First-principles data

Compound & Space group & Case & Functional & Remark & Result & lab value \\
\hline
Sc$_{3}$As$_{2}$Se & P$\bar{3}$m1, #164 & - & MS1 & - & formation energy from the elements -1.6 eV per atom & - \\
CaCoCuSi$_{2}$ & I$\bar{4}$m2, #119 & - & HSE06 hybrid DFT & doubtful: a missing or small moment may come from starting with too little spin, or none & formation energy from the elements -0.3 eV per atom & - \\
Tl$_{2}$PdS$_{2}$ & Cmc2$_{1}$, #36 & - & r2SCAN meta-GGA & - & calculated density 7.749 g/cc; avg. NN distance r$_{NN}$ 2.661 Å; unit-cell parameter a 3.558 Å; lattice parameter b 11.86 Å; cell parameter along the c axis 11.77 Å; average distance from the Tl site to the atoms in its nearest-neighbour shell 3.554 Å & - \\
UCoSn$_{5}$ & P4/mmm, #123 & - & HSEsol & - & net magnetic moment μ 0.5 μB/atom & - \\
C4H8N3O4As & P1 & - & rVV10 & - & bulk elastic modulus 21 GPa & - \\
NbCrN & P4/nmm & +1% uniaxial strain along [110] & PBEsol+DMFT & - & computed VBM–CBM gap 0.0 eV & - \\
Pb$_{4}$CdS$_{2}$Se$_{3}$ & R3m, #160 & external pressure of 4 GPa & DFT (PBEsol) & - & ΔV/V -5.705 % & - \\
CoPt$_{4}$Ni$_{2}$Cu & P4mm, #99 & - & EAM (force field) & - & bulk elastic modulus 214 GPa & - \\
Pd$_{4}$Se & P$\bar{4}$2$_{1}$c, #114 & - & DFT (PBEsol) & - & unit-cell parameter a 5.218 Å; cell parameter along the c axis 5.639 Å; calculated density 10.92 g/cc; avg. NN distance r$_{NN}$ 2.453 Å & a = 5.234, c = 5.647 Å (tetragonal), density = 10.74 g/cm³ (pycnometry) \\
hcp Li & P6$_{3}$/mmc, #194 & - & DFT-LDA & - & bulk elastic modulus 16 GPa & Li (bcc, Im-3m): bulk modulus = 11.8 GPa \\
CrOF2 & P4/mmm & - & r2SCAN meta-GGA & not the ground state & net magnetic moment μ 0.5 μB/atom & - \\
Zn3SnSe2Te2 & P4/mmm & - & r2SCAN meta-GGA & - & formation energy from the elements -0.3 eV per atom & - \\
HfTi$_{2}$Cu & P4/mmm, #123 & - & DFT (PBEsol) & - & computed VBM–CBM gap 0.0 eV & - \\
NbRuCoAl9 & R3 & - & PET-OMat-S (machine-learned potential) & without LO-TO splitting & highest Γ-point phonon frequency 400 cm^-1 & - \\
Li$_{2}$RhGa & F$\bar{4}$3m, #216 & biaxial ε$_{∥}$ = +2.4%, (001) plane & MACE-MPA-0 (machine-learned potential) & without LO-TO splitting & highest Γ-point phonon frequency 410 cm^-1 & - \\
Au$_{3}$PdIn$_{2}$ & P3m1, #156 & - & HSE06 hybrid DFT & - & computed VBM–CBM gap 0.0 eV & - \\
Ge3SiC2 & Imm2 & at 5 GPa & GFN1-xTB (tight binding) & - & V/N 16 Å³/atom & - \\
C$_{22}$H$_{12}$S$_{4}$ & P$\bar{1}$, #2 & - & rev-vdW-DF2 & doubtful: it includes the strain energy of another functional's geometry & formation energy from the elements 0.0 eV per atom & - \\
K$_{3}$AsP$_{2}$ & C2/c, #15 & +1.6% axial strain in the [100] direction & DFT (PBEsol) & doubtful & effective mass of electrons 1.20 m₀ & - \\
Ta$_{4}$WMo$_{3}$ & Fmmm, #69 & - & r2SCAN meta-GGA & - & average DOS within approximately ±0.4 eV of the Fermi level 0.767 states/eV per atom; energy relative to the Pmmm ordering 0.504 meV/atom & - \\
Ba2InBi5 & I4mm & -3.6% uniaxial strain along [110] & HSE06 hybrid DFT & - & average DOS within approximately ±0.2 eV of the Fermi level 0.552 states/eV per atom; strain energy per atom 3.219 meV/atom; longitudinal stress in uniaxial tension (+) or compression (−) -0.756 GPa & - \\
MnTiSb$_{2}$ & P$\bar{3}$m1, #164 & parallel spin alignment & BLYP+SOC & - & average DOS within approximately ±0.4 eV of the Fermi level 0.896 states/eV per atom; max. atomic spin moment m$_{s}$ 2.883 Bohr magnetons; largest absolute orbital contribution to an atom's magnetic moment 0.039 Bohr magnetons & - \\
Fe2GaC & P-6m2 & -1% biaxial strain in the (10-10) plane & HSE06 hybrid DFT & - & average DOS within approximately ±0.4 eV of the Fermi level 0.252 states/eV per atom; max. atomic spin moment m$_{s}$ 1.942 Bohr magnetons & - \\
AgCu$_{4}$CoSn$_{2}$ & Pmm2, #25 & biaxial ε$_{∥}$ = -2%, (010) plane & DFT (PBEsol) & - & avg. in-plane stress (+ = tension) -3.763 GPa & - \\
ScHfCu$_{4}$Ga$_{2}$ & P4/mmm, #123 & - & rMS-RPBEl & doubtful: it includes the strain energy of another functional's geometry & formation energy from the elements -0.2 eV per atom & - \\
Pb$_{2}$SiS$_{4}$ & Ama2, #40 & - & r2SCAN meta-GGA & - & effective mass of electrons 0.95 m₀ & - \\
Pb$_{5}$Hg$_{2}$Se$_{2}$Te$_{5}$ & R3m, #160 & - & r2SCAN meta-GGA & - & formation energy from the elements -0.4 eV per atom & - \\
Hf$_{7}$W$_{6}$O$_{30}$ & P3, #143 & - & BLYP & - & formation energy from the elements -3.0 eV per atom & - \\
C8H6N2O2S4 & P-1 & - & HSE06+D3 & - & computed minimum direct energy gap 2.047 eV; directional harmonic mean hole mass ⟨1/m$_{h}$*⟩⁻¹ 0.887 m₀ & - \\
ScSe$_{3}$ & Cmcm, #63 & +1.2% axial strain in the [010] direction & SOGGA & - & computed VBM–CBM gap 0.0 eV & - \\
As$_{4}$S$_{3}$Te$_{3}$ & - & free-standing 2D crystal, isotropic in-plane strain of -1.5% & DFT-LDA & - & directional harmonic mean hole mass ⟨1/m$_{h}$*⟩⁻¹ 0.269 m₀; strain energy per atom 2.942 meV/atom; avg. in-plane σ$_{2D}$ (tension > 0) -1.250 N/m & - \\
CuNiAl12 & R-3 & - & r2SCAN meta-GGA & - & V/N 15 Å³/atom & - \\